PBEsol gives Br₃Na₄Sb₃ (Cm) an energy of formation of -0.8 eV/atom.